crystal & symmetry & system & functional & lattice strain perpendicular to the (0001) planes [%] \\
\hline
Zr$_3$CN & R-3 & -1% biaxial strain in the (0001) plane & DFT (PBEsol) & 0.707 \\
titanium molybdenum germanide (TiMoGe$_2$) & P-6m2 & +2.4% biaxial strain in the (0001) plane & r2SCAN meta-GGA & -2.612 \\
In6AsSb5 & P3m1 & +1% biaxial strain in the (0001) plane & r2SCAN meta-GGA & -0.696 \\
TaW$_3$S$_7$Se & P3m1 & -1.5% biaxial strain in the (0001) plane & PBE+D3(BJ) & 0.447 \\
lonsdaleite (C) & P63/mmc & +1.6% biaxial strain in the (0001) plane & DFT (PBE) & -0.030 \\
Cd2STe & P3m1 & +1.5% biaxial strain in the (0001) plane & DFT (PBEsol) & -1.274 \\
pilsenite (Bi$_4$Te$_3$) & - & -3% biaxial strain in the (0001) plane & DFT (PBE) & 4.037 \\
GaAlN2 & P3m1 & -1.5% biaxial strain in the (0001) plane & DFT (PBE) & 0.716 \\
NbSbBr & P3m1 & -0.5% biaxial strain in the (0001) plane & PBE+D3(BJ) & 0.259 \\
1T-FeCl$_2$ & - & -3% biaxial strain in the (0001) plane & rev-vdW-DF2 & 2.174 \\
Hf$_7$CN$_6$ & R-3m & -1% biaxial strain in the (0001) plane & r2SCAN meta-GGA & 0.810 \\
Zr$_3$Si$_3$N$_8$ & R3 & -2.4% biaxial strain in the (0001) plane & DFT (PBEsol) & 1.359 \\